Simulation summary

Task: estimate the r2SCAN result for W substituting for Ti (site 1 of 2) in hexagonal BaTiO3 (P63/mmc) (1 in 6).
Answer: lattice parameter a 5.742 Å, lattice constant c 13.99 Å, mean dopant-site bond length (CN = 6) 1.969 Å and ΔV_atom/V_atom 0.801 %

Task: estimate the r2SCAN result for cubic Sc₂IrCu (Fm3̄m).
Answer: lattice parameter a 6.443 Å

Q: What does PBEsol give for a tellurium-for-antimony substitution (TeSb) (site 3 of 3) in triclinic In₈As₃Sb₅ (P1̄) (10% Te substitution)?
A: The lattice parameter a is 4.125 Å, the unit-cell edge length b is 9.322 Å, the lattice constant c is 11.15 Å, the mean dopant-site bond length (CN = 6) is 3.045 Å and the ΔV_atom/V_atom is 0.323 %.

Task: estimate the r2SCAN result for a nitrogen-for-carbon substitution (NC) (next to 4 Ge) in monoclinic Ge₆Si₅C₃ (Cm) (site fraction 1/6).
Answer: lattice parameter a 25.60 Å, unit-cell edge length b 3.637 Å, lattice constant c 5.117 Å, mean dopant-site bond length (CN = 4) 2.088 Å and ΔV_atom/V_atom 0.332 %